Calculated properties

Formula; Symmetry; System; experiment; Method; Remark; Result
In₅Ga₃Se₄S₄; #1; neutral point defect V_Se (site 4 of 4), 32-atom cell; -; OFR2; -; "calculated largest energy gap near the Fermi level 0.636 eV; calculated gap between the highest occupied and lowest unoccupied levels 0.636 eV"
Cs₂AuAs; #63; neutral point defect V_Au, 32-atom cell; -; DD-RSH-CAM; -; "calculated largest energy gap near the Fermi level 0.873 eV; largest local magnetic moment (spin contribution) 0.228 μ_B"
In₄P₃As; #25; neutral point defect V_In (next to 4 P), 32-atom cell; -; HSE06; doubtful: the moment doesn't fit the electron count, so bands are partly filled on this k-mesh; "calculated largest energy gap near the Fermi level 0.278 eV; calculated gap between the highest occupied and lowest unoccupied levels 0.000 eV; total spin magnetic moment of the cell 1.5 μ_B; largest local magnetic moment (spin contribution) 0.317 μ_B"
lithium niobite (LiNbO₂); -; point defect Na_Li, 12.5% Na; -; HSE06; -; "calculated largest energy gap near the Fermi level 2.397 eV; calculated gap between the highest occupied and lowest unoccupied levels 2.397 eV"
o-HfO₂; #29; point defect Y_Hf, 12.5% Y; undoped HfO2 (phase not stated): band gap 6.07 eV; DD-r2SCANH; -; "calculated largest energy gap near the Fermi level 5.322 eV; calculated gap between the highest occupied and lowest unoccupied levels 1.020 eV; total spin magnetic moment of the cell 1 μ_B; largest local magnetic moment (spin contribution) 0.499 μ_B"
Zn₂SiO₄-II; -; point defect Sn_Zn, 1 in 8; undoped Zn2SiO4 (willemite, R-3): band gap 5.4 eV; SOGGA; -; "calculated largest energy gap near the Fermi level 1.685 eV; calculated gap between the highest occupied and lowest unoccupied levels 1.685 eV"
Ge3Si3N8; P3; neutral N vacancy (site 6 of 8), 28-atom cell; -; r2SCANh; doubtful: the run may have ended in a false, metastable or unconverged electronic or spin state; "calculated largest energy gap near the Fermi level 3.318 eV; total spin magnetic moment of the cell 0.250 μ_B; largest local magnetic moment (spin contribution) 0.032 μ_B"
Cs₆Ca₆SeI₁₇; #8; -; -; r2SCAN; -; "calculated largest energy gap near the Fermi level 2.891 eV; calculated gap between the highest occupied and lowest unoccupied levels 1.009 eV"